{"formula": "orthorhombic GeSe", "lab value": "formation enthalpy = -50.3 kJ/mol, or -0.261 eV/atom (298.15 K, fluorine combustion calorimetry)", "xc": "r2SCAN+rVV10", "heat of formation [eV atom⁻¹]": -0.2}
{"formula": "MgTi3N4", "sg": "Cmmm", "xc": "r²SCAN", "heat of formation [eV atom⁻¹]": -1.8}
{"formula": "Bi3ScO6", "sg": "Iba2", "xc": "r²SCAN", "heat of formation [eV atom⁻¹]": -1.8}
{"formula": "SmNiAs", "sg": "P-6m2", "xc": "r²SCAN", "heat of formation [eV atom⁻¹]": -1.2}